DFT (PBE) predicts that Si2CGe (P-4m2) has a density of states within about 0.4 eV of the Fermi level of 0.134 states/eV per atom.

DFT (PBEsol) predicts that a C49 TiSi2(001) slab (d_slab = 5.4 Å) (remark: doubtful: it includes the strain energy of another functional's geometry) has a surface energy of 2.0 J/m2.